{"formula": "gas-phase formation of Hf(OH)3I and HI from Hf(OH)2I2 and H2O by protonolysis", "xc": "r²SCAN-D4//ωB97X-D3(BJ)", "remark": "the same calculation in ωB97M-V missed its lab check on activation energies; the saddle lies below the separated products", "singlet TS enthalpy relative to isolated reactants (T = 298 K) [kJ mol⁻¹]": 10.8}